First-principles data

At the PBEsol ΔSCF on r2SCAN geometries level, the (Vac(Hf) + P(Si)) complex in hafnon (HfSiO4) (charge -3, atom: P with 4 O at 1.50 to 1.58 Å, part of the defect) (remark: such values missed their lab check, which had only other elements) shows a core-level P 2p binding-energy shift (relative to P on Si's site at charge +1) of -1.67 eV.
At the r2SCAN ΔSCF level, the point defect Ga(P) in InP (charge +4, atom: P with 4 In at 2.55 to 2.72 Å and 1 Ga at 2.70 Å, 2.7 Å from the defect) (remark: such values missed their lab check, which had only other elements; one k-point can split like atoms by about 0.3 eV) shows a core-level P 2p binding-energy shift (relative to the perfect crystal) of 1.18 eV, an initial-state part of the P 2p shift (relative to the perfect crystal) of 1.29 eV and a final-state (screening) part of the P 2p shift (relative to the perfect crystal) of -0.11 eV.
At the PBEsol ΔSCF on HSE06 geometries level, a P atom (bonded to 1 P at 2.16 Å and 3 In at 2.48 to 2.70 Å; bonded to the added P; 2.4 Å into the InP from the interface) at P on In's site (charge +2; 0.4 Å into the InP from the interface) in a stack of Al2O3 on the In-terminated InP(001) surface (remark: atoms' shifts narrowly missed their lab check; one small model of the interface; includes a wider rearrangement of the stack; atoms move off their sites) shows a core-level P 2p binding-energy shift (relative to the mean line inside the InP without the defect) of 1.01 eV, an initial-state part of the P 2p shift (relative to the mean line inside the InP without the defect) of 0.75 eV and a final-state (screening) part of the P 2p shift (relative to the mean line inside the InP without the defect) of 0.26 eV.
At the r2SCAN ΔSCF level, the point defect Cd(Ga) in GaP (charge -1, atom: P with 3 Ga at 2.32 Å and 1 Cd at 2.49 Å, 2.5 Å from the defect) (remark: such values missed their lab check, which had only other elements; one k-point can split like atoms by about 0.3 eV) shows a core-level P 2p binding-energy shift (relative to the perfect crystal) of -0.71 eV, an initial-state part of the P 2p shift (relative to the perfect crystal) of -0.73 eV and a final-state (screening) part of the P 2p shift (relative to the perfect crystal) of 0.02 eV.
At the PBEsol ΔSCF on r2SCAN geometries level, P on Si's site next to P on Si's site in Si2N2O (Cmc21) (charge -2, atom: P with 3 N at 1.53 to 1.70 Å and 1 O at 1.60 Å, part of the defect) (remark: such values missed their lab check, which had only other elements) shows a core-level P 2p binding-energy shift (relative to P on Si's site at charge +1) of -2.83 eV.